Calculations on an O atom (bonded to 3 Ga; 3.97 Å from the defect) at interstitial H (charge -1; as H on metal; nearest metals Ga at 1.5 Å, Zn at 2.0 Å, Ga at 3.0 Å, Ga at 3.3 Å and Ga at 3.3 Å) in amorphous gallium zinc oxide with an atomic Ga:Zn ratio of 5:1 with DFT-r2SCAN (remark: such values missed their lab check; a learned potential made the glass; usually not the lowest form at this charge; includes a lasting rearrangement of the glass) yield a NQCC C_Q for ¹⁷O of 5.39 MHz and an EFG asymmetry parameter η of 0.15.

With DFT-HSE06, we obtain for vacant O site in amorphous In–Hf oxide (In:Hf = 5:1) (mean over 7 sites with 3 In + 1 Hf around the O site, Fermi level at the conduction band minimum, against ½O2) (remark: a learned potential made the glass; not checked against measurements) a formation energy of the defect in the +2 charge state of 2.75 eV.

Calculations on substitutional copper (Cu_Ga) near the interface in an amorphous Al2O3-on-InGaZnO4 stack, both layers amorphous (0.5 Å into the amorphous InGaZnO4 from interface 2, at a site bonded to 5 O) with TASK (remark: one site in one model) yield a trap energy E_T − E_V for the 0/-1 transition, with respect to the a-InGaZnO4 valence band of 1.12 eV.

With DFT-r2SCAN, we obtain for amorphous TaC with one Ta atom replaced by Li (mean over sites) (remark: not checked against measurements; a learned potential made the glass; some hops don't start from their lowest state; only 2 sites gave a value; sites were chosen for an easy hop of the host's atom) a solute–vacancy binding energy for an adjacent Ta vacancy (positive = attraction) of -0.15 eV.

With r²SCAN on HSE06 geometries, we obtain for a Ta atom occupying a Hf lattice site next to the O self-interstitial in HfZrO4 in Pc, no. 7 (polar orthorhombic phase, Hf and Zr in alternate (001) planes, charge -2, spin 1/2, about C1 symmetry, nucleus: O with 1 Ta at 2.00 Å, 1 Zr at 2.10 Å, 2 Hf at 2.13 to 2.76 Å and 1 O at 2.27 Å, part of the defect, 2.0 Å from the atom with the most spin) a C_Q(¹⁷O) of -1.96 MHz and a spin density integrated over the atom's Voronoi cell of 0.029 electrons.

With optB88-vdW//rev-vdW-DF2, we obtain for the reaction MoO2(acac)2* → MoO2(CH3C(O)CC(CH3)O)(acac)* + H* on Mo(110) precovered with 9.1 NH per nm² (1.75 nm² cell, acac: acetylacetonate) (remark: the same calculation in rev-vdW-DF2 missed its lab check on clean surfaces' barriers; the layer has a lower arrangement that the search missed; the layer rearranges into a higher form than its reference, and a lower one may exist) a change in transition-state energy from the clean surface, with both energies relative to the gas of 1.41 eV.

With DFT-PBEsol, we obtain for the band of the O-H stretch of weakly hydrogen-bonded OH bonded to Si (4 modes per cell) at the reacting site before the step O-MoOCl3* + H → O-MoOCl2* + HCl (earlier: MoOCl4 binds at O-H and loses Cl as HCl) on α-cristobalite SiO2(101) surface with 4.9 single silanol groups per nm² (1.6 nm² cell) (remark: such values missed their lab check in r2SCAN+rVV10) an intensity-weighted band centre (harmonic) of 3584 cm^-1.

With r²SCAN+rVV10//rev-vdW-DF2, we obtain for the sublimation of 2 mol of solid HgI2 to 1 mol of gaseous Hg2I4 (layered structure, space group P42/nmc, 8 formula units per primitive cell) (remark: the same calculation in rev-vdW-DF2 missed its lab check on differences between like compounds) an E_sub (no ZPE or thermal corrections) of 148.8 kJ mol⁻¹ and a Δ_subH at 298 K of 143.7 kJ mol⁻¹.